At the DFT-LDA level, Ga2AgS3Cl in Cm shows a calculated min. direct gap of 1.233 eV.
At the MACE-MPA-0 (machine-learned potential) level, ZrAuP2 in P4/nmm shows a ΔHf of -0.57 eV per atom.